Simulation summary

| compound | space group | functional | ΔH$_f$ [eV per atom] |
|---|---|---|---|
| Sr3ZnAs2O9 | P-3m1 | r2SCANh | -2.21 |